Calculated properties

Task: estimate the rev-vdW-DF2 result for the band of the antisymmetric Hf-O stretch of O bonded to three Hf and Mo (mixed with the symmetric Mo-F stretch of F bonded to Hf and Mo; the 2nd highest in wavenumber of 3 such; one mode per cell) at the reacting site after the step O-MoF5* + H2O → O-MoF4(OH)* + HF (earlier: MoF6 binds at O-H and loses F as HF) on hydroxylated m-HfO$_2$($\bar{1}$11) (2.3 terminal OH and 2.3 μ-OH per nm²) (cell area 1.3 nm²) (remark: such values missed their lab check in r2SCAN+rVV10; other bonds also changed, which the equation doesn't show; the product may have lower forms).
Answer: harmonic frequency 524 cm-1

Task: estimate the r2SCAN+rVV10 result for the band of the symmetric C-H stretch of CH3 bonded to N (2 modes per cell) at the reacting site after the step SiMe3(NMe2) → SiMe3* + NMe2* on bare α-quartz SiO$_2$(0001) surface, dangling bonds closed by siloxane bridges (cell area 1.4 nm²) (remark: such values missed their lab check in r2SCAN+rVV10; the product may have lower forms).
Answer: intensity-weighted band center in the harmonic approximation 2978 cm-1, anharmonicity-corrected wavenumber (Morse model) 2854 cm-1 and harmonic freq. (deuterated, H → D) 2144 cm-1

Q: What does rev-vdW-DF2 give for the band of the free N-H stretch of hydrogen-bonded NH2 bonded to Hf and Si (one mode per cell) at the reacting site before the step N-HfCl2(NH2)* + NH3 → N-HfCl(NH2)2* + HCl (earlier: HfCl4 binds at N-H and loses Cl as HCl, then NH3 replaces the grafted group's Cl with NH2, releasing HCl) on NH$_2$/NH-terminated β-Si$_3$N$_4$(0001) (6.0 NH$_2$ nm⁻², 6.0 NH nm⁻²) (cell area 1.5 nm²) (remark: such values missed their lab check in r2SCAN+rVV10)?
A: The harmonic frequency is 3337 cm-1.

Q: What does rev-vdW-DF2 give for the band of the rock of CH3 bonded to Al (the lower in wavenumber of 2 such; one mode per cell) at the reacting site after the step AlMe2(OiPr) → AlMe(OiPr)* + Me* on uncovered (110) face of molybdenum (cell area 1.1 nm²) (remark: such values missed their lab check in r2SCAN+rVV10; the product may have lower forms)?
A: The harmonic frequency is 603 cm-1.

Task: estimate the PBEsol result for the band of the symmetric C-H stretch of CH3 bonded to N (6 modes per cell) at the reacting site after the step Hf(NMe2)4 → Hf(NMe2)3* + NMe2* on ruthenium(0001) carrying a quarter monolayer of oxygen in hcp hollows, (2×2) (cell area 1.0 nm²) (remark: such values missed their lab check in r2SCAN+rVV10; the product may have lower forms).
Answer: intensity-weighted band center in the harmonic approximation 2867 cm-1

Q: What does HSE06 at r2SCAN's lattice give for H in an interstitial position complexed with the Be vacancy (H$_\text{i}$–V$_\text{Be}$) in wurtzite beryllium monoxide [P6$_3$mc] (charge -1, Cs symmetry, local vibrational mode: the highest of 3, mainly a stretch of O-H)?
A: The harmonic vibrational frequency is 3308 cm-1.

Task: estimate the rev-vdW-DF2 result for the band of the scissor of CH2 bonded to C and Si (one mode per cell) at the reacting site after the step O-H* + Si(nPr)Cl3 → O-Si(nPr)Cl2* + HCl on hydroxylated α-Al2O3(0001), with 15.3 bridging OH per nm² (1.4 nm² cell) (remark: such values missed their lab check in r2SCAN+rVV10; the product may have lower forms).
Answer: harmonic frequency 1397 cm-1

Q: What does r2SCAN+rVV10 give for the band of the bend of SiH bonded to three Si (2 modes per cell) at the reacting site after the step SnH4(g) → SnH3* + H* (at neighbouring atoms of two dimers in one row (bare Si and bare Ge)) on silicon (001) (clean, 2x1 reconstruction) (cell area 2.4 nm²) (remark: the product may have lower forms)?
A: The intensity-weighted band center in the harmonic approximation is 606 cm-1 and the harmonic freq. (deuterated, H → D) is 449 cm-1.

Task: estimate the PBEsol at r2SCAN's lattice result for H in an interstitial position complexed with Zn on the Sn site (H$_\text{i}$–Zn$_\text{Sn}$) in rutile tin(IV) oxide (charge -1, C1 symmetry, local vibrational mode: the 2nd highest of 2, a bend or wag of H across its bond to O).
Answer: harmonic vibrational frequency 1087 cm-1

Q: What does rev-vdW-DF2 give for the band of the bend of OH bonded to Ga (mixed with the bend of OH bonded to Ga and Hf; the lower in wavenumber of 2 such; one mode per cell) at the reacting site after the step O-HfCl3* + H2O → O-HfCl2(OH)* + HCl (earlier: HfCl4 binds at O-H and loses Cl as HCl) on amorphous InGaZnO$_4$ surface model (OH coverage = 6.9 nm⁻²) (cell area 1.2 nm²) (remark: such values missed their lab check in r2SCAN+rVV10; one small patch, and a learned potential made the glass; other bonds also changed, which the equation doesn't show; the product may have lower forms)?
A: The harmonic frequency is 834 cm-1.

Q: What does PBEsol give for the band of the bend of CH bonded to two C and Co (the 6th highest in wavenumber of 6 such; 4 modes per cell) at the reacting site after the step CoCp(CO)2 → Co(C5H5)(CO)* + CO* on bare Ir(111) (1.0 nm² cell) (remark: such values missed their lab check in r2SCAN+rVV10; the product may have lower forms)?
A: The intensity-weighted band center in the harmonic approximation is 821 cm-1.

Task: estimate the PBEsol result for the band of the symmetric C-H stretch of CH3 bonded to Si (3 modes per cell) at the reacting site after the step N-H* + SiMe3(NMe2) → N-SiMe3* + HNMe2 on GaN(10-10), with one NH2 on each top Ga and one H on each top N (1.0 nm² cell) (remark: another conformer than in r2SCAN+rVV10; the product may have lower forms).
Answer: intensity-weighted band center in the harmonic approximation 2937 cm-1